Computed values

compound, space group, system, functional, remark, surface energy per unit area [J/m²]
(110) cubic Cs₂LuAgF₆ surface, Fm-3m, 9.7 Å thick, r2SCAN, -, 0.34
(110) tetragonal Pb₃Sn₂S₃Se₂ surface, I4mm, 11.8 Å thick, optPBE-vdW, doubtful: it includes the strain energy of another functional's geometry, 0.28
(001) orthorhombic LaRhIn₂ surface, Cmcm, 4.0 Å thick, HSE06, doubtful: it includes the strain energy of another functional's geometry, 1.26
(10-10) hexagonal RhPdAs surface, P-62m, 16.7 Å thick, MACE-MPA-0 (machine-learned potential), -, 1.17
(001) orthorhombic LaIrAl₂ surface, Cmcm, 11.0 Å thick, vdW-DF-C09, doubtful: it includes the strain energy of another functional's geometry, 1.67
(010) orthorhombic TiTaAl₄ surface, Cmcm, 18.2 Å thick, r²SCAN+SOC, -, 1.88
CuPtBiS3, P212121, "(001) surface, 18.7 Å film", HISS, doubtful: it includes the strain energy of another functional's geometry, 0.28
(001) monoclinic zirconium titanate surface, P2₁, 5.1 Å thick, rigid-ion Morse (force field), doubtful, 3.44
(100) orthorhombic Ni₃Al₂ surface, Fdd2, 4.2 Å thick, EAM (force field), -, 1.94
AgSn2Bi, Cmcm, "(001) surface, 17.1 Å film", HSE06, doubtful: it includes the strain energy of another functional's geometry, 0.52
PdBiSe, P213, "(001) surface, 12.8 Å film", r²SCAN+SOC, doubtful: it includes the strain energy of another functional's geometry, 0.47
(100) orthorhombic LaRu₂GeN surface, Cmcm, 5.9 Å thick, rev-vdW-DF2, doubtful: it includes the strain energy of another functional's geometry, 1.91
Ga2S2Te, Cc, "(010) surface, 10.4 Å film", r2SCAN, -, 0.59
(001) orthorhombic ZrPdIn₂ surface, Cmcm, 10.4 Å thick, r²SCAN+rVV10, -, 1.72
Ba3MoO6, C2/m, "(010) surface, 12.1 Å film", HSE06, "doubtful: the cells may differ in a second way, such as a distortion that only some of them made, so their differences needn't come from the stated change", 0.53
(001) orthorhombic ScPdGa surface, Pnma, 15.0 Å thick, HSE06, doubtful: it includes the strain energy of another functional's geometry, 1.90